Crystal & Case & Functional & Remark & DOS spin polarization near E$_F$ [%] & net spin magnetisation per cell [μB] \\
\hline
cubic perovskite NbBaO$_3$ & molybdenum replacing niobium, 1/8 substitution & vdW-DF & doubtful & -14.38 & 0.775 \\